{"compound": "W3ReSe7Te", "space_group": "#156", "method": "HSE06+D3(BJ)", "cell volume per atom [Å³ per atom]": 19.2}
{"compound": "ordered Mg0.5Zn0.5Se", "space_group": "#123", "method": "r²SCAN", "cell volume per atom [Å³ per atom]": 19.7}
{"compound": "ordered Zr0.25Ti0.75S2", "space_group": "#166", "method": "r2SCAN+D3(BJ)", "cell volume per atom [Å³ per atom]": 20.6}
{"compound": "WMgS4", "space_group": "#13", "method": "PBEsol", "cell volume per atom [Å³ per atom]": 20.0}